With Boltzmann equation in r2SCAN+rVV10, we obtain for InLiTe<sub>4</sub>Zn<sub>2</sub> (space group I-42m, #121) a share of the lattice thermal conductivity that is tunnelling between modes at 300 K by the Boltzmann equation in r2SCAN of 1.02 %, a ratio of the best direction's lattice thermal conductivity to the worst's at 300 K by the Boltzmann equation in r2SCAN of 1.04, a lattice thermal conductivity in its worst direction at 300 K by the Boltzmann equation in r2SCAN of 6.84 W/(m K), a mean width of the phonons, as a share of their frequency, at 300 K by the Boltzmann equation in r2SCAN of 1.38 % and a mean lattice thermal conductivity at 300 K by the Boltzmann equation in r2SCAN of 7.04 W/(m K). Calculations on CdCu<sub>2</sub>GeS<sub>2</sub>Te<sub>2</sub> (space group C2, #5) with Boltzmann equation in r2SCAN yield a share of the lattice thermal conductivity that is tunnelling between modes at 300 K by the Boltzmann equation in r2SCAN of 2.06 %, a ratio of the best direction's lattice thermal conductivity to the worst's at 300 K by the Boltzmann equation in r2SCAN of 1.14, a lattice thermal conductivity in its worst direction at 300 K by the Boltzmann equation in r2SCAN of 3.45 W/(m K), a mean width of the phonons, as a share of their frequency, at 300 K by the Boltzmann equation in r2SCAN of 2.38 % and a mean lattice thermal conductivity in r2SCAN at 300 K of 3.75 W/(m K). Calculations on B8 BaO with Boltzmann equation in r2SCAN yield a share of the lattice thermal conductivity that is tunnelling between modes at 300 K by the Boltzmann equation in r2SCAN of 4.22 %, a ratio of the lattice thermal conductivity in r2SCAN at 300 K in the best direction to that in the worst of 1.18, a lattice thermal conductivity in r2SCAN at 300 K in the worst direction of 4.23 W/(m K), a mean width of the phonons, as a share of their frequency, in r2SCAN at 300 K of 4.2 % and a mean lattice thermal conductivity at 300 K by the Boltzmann equation in r2SCAN of 4.48 W/(m K). When BaO (Fm-3m) is measured, the thermal conductivity is 3 W/(m K) (ceramic, 298 K). With Boltzmann equation in r2SCAN, we obtain for Al<sub>2</sub>CTe (space group I-42d, #122) a share of the lattice thermal conductivity that is tunnelling between modes at 300 K by the Boltzmann equation in r2SCAN of 0.81 %, a ratio of the best direction's lattice thermal conductivity to the worst's at 300 K by the Boltzmann equation in r2SCAN of 1.16, a lattice thermal conductivity in its worst direction at 300 K by the Boltzmann equation in r2SCAN of 19.50 W/(m K), a mean width of the phonons, as a share of their frequency, in r2SCAN at 300 K of 0.5 % and a mean lattice thermal conductivity in r2SCAN at 300 K of 20.55 W/(m K). With Boltzmann equation in r2SCAN, we obtain for WZ InP a share of the lattice thermal conductivity that is tunnelling between modes at 300 K by the Boltzmann equation in r2SCAN of 0.05 %, a ratio of the best direction's lattice thermal conductivity to the worst's at 300 K by the Boltzmann equation in r2SCAN of 1.02, a lattice thermal conductivity in its worst direction at 300 K by the Boltzmann equation in r2SCAN of 62.48 W/(m K), a mean width of the phonons, as a share of their frequency, at 300 K by the Boltzmann equation in r2SCAN of 0.25 %, a mean lattice thermal conductivity at 300 K by the Boltzmann equation in r2SCAN of 62.87 W/(m K) and a mean lattice thermal conductivity in r2SCAN at 300 K in grains of 20 nm of 5.06 W/(m K). In experiments on InP (phase not stated), the thermal conductivity is 0.68 W/(cm K) (polycrystal, 298 K, n-type, n = 6.3e16 cm-3 at 77 K). Calculations on Al<sub>2</sub>GeS (space group I-42d, #122) with Boltzmann equation in r2SCAN yield a share of the lattice thermal conductivity that is tunnelling between modes at 300 K by the Boltzmann equation in r2SCAN of 1.50 %, a ratio of the best direction's lattice thermal conductivity to the worst's at 300 K by the Boltzmann equation in r2SCAN of 1.06, a lattice thermal conductivity in its worst direction at 300 K by the Boltzmann equation in r2SCAN of 16.35 W/(m K), a mean width of the phonons, as a share of their frequency, at 300 K by the Boltzmann equation in r2SCAN of 0.71 % and a mean lattice thermal conductivity at 300 K by the Boltzmann equation in r2SCAN of 16.70 W/(m K). With Boltzmann equation in r2SCAN, we obtain for BaSr2O3 (space group P-3m1) a share of the lattice thermal conductivity that is tunnelling between modes at 300 K by the Boltzmann equation in r2SCAN of 6.23 %, a ratio of the best direction's lattice thermal conductivity to the worst's at 300 K by the Boltzmann equation in r2SCAN of 1.02, a lattice thermal conductivity in r2SCAN at 300 K in the worst direction of 4.16 W/(m K), a mean width of the phonons, as a share of their frequency, at 300 K by the Boltzmann equation in r2SCAN of 3.79 % and a mean lattice thermal conductivity at 300 K by the Boltzmann equation in r2SCAN of 4.21 W/(m K). Calculations on BiGeTe<sub>3</sub> (space group P-31m, #162) with Boltzmann equation in r2SCAN+rVV10 yield a share of the lattice thermal conductivity that is tunnelling between modes at 300 K by the Boltzmann equation in r2SCAN of 4.21 %, a ratio of the best direction's lattice thermal conductivity to the worst's at 300 K by the Boltzmann equation in r2SCAN of 2.92, a lattice thermal conductivity in its worst direction at 300 K by the Boltzmann equation in r2SCAN of 0.87 W/(m K), a mean width of the phonons, as a share of their frequency, at 300 K by the Boltzmann equation in r2SCAN of 1.57 % and a mean lattice thermal conductivity at 300 K by the Boltzmann equation in r2SCAN of 1.98 W/(m K).